DFT results

formula, symmetry, system, theory, result
Mn5PdPt4, "C2/m, #12", -, r2SCAN meta-GGA, shear modulus 91 GPa; Young's modulus 232 GPa
MnNi2Al2, "I4mm, #107", -, r2SCAN meta-GGA, volume 12.5 Å³/atom
Cs5AgS2, P21/c, -, r2SCAN meta-GGA, volume 45.0 Å³/atom
Co2Pd16Ge9, "Amm2, #38", -, r2SCAN meta-GGA, density 10.21 g/cm³; energy above competing phases 43 meV/atom; cohesive energy 4.50 eV/atom; states at Fermi level 0.18 per eV per atom
BaVO3, Pm-3m, "u: 4.2, j: 0.5, bands: r2scan, kelvin: 600", r2SCAN+DMFT on the frontier bands at 600 K with U = 4.2 eV and J = 0.5 eV, instantaneous local moment along one axis by DMFT on the frontier bands 1.01 μB
MnCuBi, "P4/nmm, #129", -, r2SCAN meta-GGA, formation energy 0.10 eV/atom
Sn4Si, P-1, -, r2SCAN meta-GGA, density 5.19 g/cm³; energy above competing phases 64 meV/atom; cohesive energy 3.48 eV/atom; states at Fermi level 0.02 per eV per atom
CaCePaO5F, "Cm, #8", -, HSE06 hybrid DFT, calculated least direct gap 3.80 eV
CuNiRu2O6, "P-1, #2", -, r2SCAN+U, volume 10.5 Å³/atom
Fe2HfSe4, "P2/m, #10", -, r2SCAN+rVV10, formation energy -0.79 eV/atom
Mg2MnRuN4, "I-4, #82", -, r2SCAN meta-GGA, formation energy -0.40 eV/atom
V3AlBi, I4/mmm, -, r2SCAN+rVV10, density 7.32 g/cm³; energy above competing phases 80 meV/atom; cohesive energy 4.35 eV/atom; states at Fermi level 0.51 per eV per atom
La2SbO5, "Immm, #71", -, r2SCAN+rVV10, density 6.32 g/cm³; energy above competing phases 235 meV/atom; cohesive energy 6.01 eV/atom; states at Fermi level 0.08 per eV per atom
BaPdSc2O6, "I4/mmm, #139", -, r2SCAN meta-GGA, net magnetic moment 0.00 μB/atom
Co2N, "Cmmm, #65", "double counting: fixed, bands: pbesol, kelvin: 600", "PBEsol+DMFT at 600 K with a fixed double counting, paramagnetic", "paramagnet's gap by DMFT 0.0 eV; mass enhancement by DMFT 2.54; electronic heat capacity coefficient γ by DMFT, per formula unit 36.7 mJ/(mol K²); paramagnet's largest lasting local moment along one axis by DMFT 0.84 μB; largest instantaneous local moment along one axis by DMFT 1.63 μB"
CuNi4O5, "C2/m, #12", -, r2SCAN+U, formation energy -1.10 eV/atom